Simulation summary

- WMoO4 (Imm2): optB86b-vdW (remark: doubtful: it includes the strain energy of another functional's geometry) heat of formation -1.66 eV atom⁻¹
- InZr$_2$C (R3m): mBEEF (remark: doubtful: it includes the strain energy of another functional's geometry) heat of formation -0.81 eV atom⁻¹
- SnZnCuAgSe$_4$ (I$\bar{4}$): DFT-HSE06 heat of formation -0.49 eV atom⁻¹
- Sr2CaFe3Si6 (C2/m): optB86b-vdW (remark: doubtful: it includes the strain energy of another functional's geometry) heat of formation -0.41 eV atom⁻¹
- In$_3$Ca (Pm$\bar{3}$m): DFT-r2SCAN heat of formation -0.41 eV atom⁻¹
- Hf4NbMoC6 (C2/m): DFT-PBEsol heat of formation -0.79 eV atom⁻¹
- ordered Ba$_2$Sb$_{0.75}$P$_{0.25}$ (Amm2): DFT-PBEsol heat of formation -0.87 eV atom⁻¹
- In$_2$Al$_5$As$_5$Bi$_2$ (R3m): DFT-PBEsol heat of formation -0.18 eV atom⁻¹
- ScLuGe$_2$O$_7$ (C2): DFT (LDA) (remark: doubtful: it includes the strain energy of another functional's geometry) heat of formation -2.86 eV atom⁻¹
- PtLaBN (P4/nmm): DFT (LDA) heat of formation -1.30 eV atom⁻¹
- Nb$_2$TaB$_6$ (R$\bar{3}$m): rev-vdW-DF2 heat of formation -0.71 eV atom⁻¹
- Cd$_3$BeTe$_4$ (Pmm2): PET-MAD-S 1.6 (machine-learned potential) heat of formation -0.53 eV atom⁻¹
- Al$_2$CuTa$_3$ (P2/m): DFT-HSE06 (remark: doubtful: it includes the strain energy of another functional's geometry) heat of formation -0.16 eV atom⁻¹
- PbInNa$_2$ (F$\bar{4}$3m): r2SCAN+rVV10 heat of formation -0.18 eV atom⁻¹
- CuAlO2 (I-42d): MACE-MPA-0 (machine-learned potential) heat of formation -2.02 eV atom⁻¹
- Al$_6$C$_3$TeS$_2$ (C2): vdW-DF2 (remark: doubtful: it includes the strain energy of another functional's geometry) heat of formation -0.60 eV atom⁻¹
- Pd$_3$ScMg$_2$ (P4/mmm): r2SCAN+SOC heat of formation -0.80 eV atom⁻¹
- TlTa$_2$ (I4/mmm): DFT-PBEsol heat of formation 0.32 eV atom⁻¹
- IrCdRbIBr$_3$Cl$_2$ (P1): DFT-PBEsol heat of formation -0.97 eV atom⁻¹
- Cr2CuRuNi2Ga2 (C222): PET-OMat-S (machine-learned potential) (remark: not the ground state) heat of formation -0.08 eV atom⁻¹
- Pb4GeS3Se2 (I4mm): DFT-HSE06 heat of formation -0.48 eV atom⁻¹
- ordered In$_{0.5}$Al$_{0.5}$BP$_2$ (Pmm2): PET-MAD-S 1.6 (machine-learned potential) heat of formation -0.18 eV atom⁻¹
- ordered LiBeP$_{0.5}$Sb$_{0.5}$ (P4mm): DFT-HSE06 heat of formation -0.42 eV atom⁻¹
- ordered GaAs$_{0.25}$Sb$_{0.75}$ (Pmm2): DFT-r2SCAN heat of formation -0.27 eV atom⁻¹
- AlMoV$_4$ (P4/mmm): DFT-r2SCAN heat of formation -0.14 eV atom⁻¹
- SnNbS$_2$Se$_2$ (P$\bar{3}$m1): SG4 (remark: doubtful: it includes the strain energy of another functional's geometry) heat of formation -0.62 eV atom⁻¹
- Pt$_3$ZrS$_4$Se$_4$ (P3m1): rVV10 heat of formation -0.61 eV atom⁻¹
- IrTi (Cmcm): DFT-HSE06 heat of formation -1.04 eV atom⁻¹
- CuAg$_2$AsO$_4$ (P1): RPA@r2SCAN (remark: doubtful: it includes the strain energy of another functional's geometry) heat of formation -0.81 eV atom⁻¹
- ZnCd3SeTe3 (R3m): r2SCAN+SOC (remark: doubtful: it includes the strain energy of another functional's geometry) heat of formation -0.56 eV atom⁻¹
- CdZn$_3$Pd$_3$Ba$_3$Si$_2$ (Cm): rev-vdW-DF2 (remark: doubtful: it includes the strain energy of another functional's geometry) heat of formation -0.44 eV atom⁻¹
- ordered Rb$_{0.5}$K$_{0.5}$SbF$_4$ (C2): r2SCAN+D3(BJ) (remark: doubtful: it includes the strain energy of another functional's geometry) heat of formation -2.73 eV atom⁻¹